DFT results

Within PBEsol, ZrRh6Al (P4/mmm) (-2% biaxial strain in the (001) plane) is found to have a volume per atom of 14.0 Å^3/atom.
Within EAM (force field), fluorite-type PtAl2 (Fm-3m) (-1% uniaxial strain along [111]) is found to have a strain energy of -0.314 meV atom⁻¹ and an axial stress under uniaxial loading (tensile positive) of 0.551 GPa.
Within PBEsol, CoSnCl6 (R-3) is found to have a stiffness matrix element C44 of 28.97 GPa, a maximum local spin moment of 2.402 Bohr magnetons, a Poisson's ratio from the Hill-averaged bulk and shear moduli of 0.213, an aggregate compressional wave velocity VP of 4.041 km/s, a transverse sound velocity vt of the polycrystalline aggregate of 2.441 km/s and an elastic Debye temperature θD of 286.6 K.
Within GFN1-xTB (tight binding), In₆NP₄As (#156) is found to have a volume per atom of 25.3 Å^3/atom.
Within PBEsol, Mo₂Ag₃Co₃ (#38) (under uniaxial strain of +3% in the [010] direction, other dimensions fixed) is found to have an average nearest-neighbor distance ⟨dNN⟩ of 2.489 Å, a shortest Mo–neighbor distance in the first coordination shell of 2.304 Å and a distance from Mo to its farthest first-shell neighbor of 2.861 Å.
Within r²SCAN+SOC, HfRh₅ (#65) (+1% isotropic strain within the (001) plane) is found to have a DOS within ~0.2 eV of EF of 1.104 states/eV per atom.
Within M06-SX, Zr₃Cr₂C₂N₃ (#107) is found to have a calculated band gap Eg of 0.00 eV.
Within EV93, FeZn₆ (#225) (+2% isotropic strain within the (111) plane) is found to have a net magnetization of 0.19 μ_B/atom.